Simulation summary

## LiIn2CrBr6 in P21/c
r2SCAN+U+rVV10 results
nearest neighbours (Cr–Br): 2.52 Å
nearest neighbours (Li–Br): 2.68 Å
nearest neighbours (In–Br): 3.29 Å

## Ga3PtSc2 in No. 25
r2SCAN meta-GGA results
volume: 17.6 Å³ per atom

## C20H8Br2O2 in No. 14
r2SCAN+rVV10 results
mean electron mass: 3.30 electron masses

## Na2CdBr2Cl2 in Cmmm
r2SCAN+rVV10 shifted to the HSE06 gap results
onset of direct absorption at 1 per μm: 4.97 eV
theoretical onset above band gap: 0.59 eV
onset of direct absorption at 10 per μm: 5.42 eV
direct absorption at 589 nm: 0.00 per μm
efficiency of an ideal solar cell 0.5 μm thick by direct absorption: 0.0 %

## Ga2Ag3Ca2 in No. 12
r2SCAN meta-GGA results
field gradient Vzz (Ca): 1.08 ×10²¹ V/m²
field gradient's asymmetry (Ca): 0.15
quadrupole coupling size (Ca): 1.06 MHz
highest NQR line (Ca): 0.227 MHz
field gradient Vzz (Ga): -2.62 ×10²¹ V/m²
field gradient's asymmetry (Ga): 0.69

## Pd7Te4 in No. 18
r2SCAN meta-GGA results
energy of formation: -0.29 eV per atom

## L21 AlHfCu2
r2SCAN meta-GGA results
volume: 14.6 Å³ per atom

## Cu3RhSr2 in No. 69
r2SCAN meta-GGA results
unscreened plasma energy of free electrons: 3.88 eV
least unscreened plasma energy over polarisations: 3.32 eV
lowest plasmon: 7.12 eV
sunlight absorbed by an opaque piece: 48 %
daylight through a 10 nm film: 31 %
width of hyperbolic range: 0.00 eV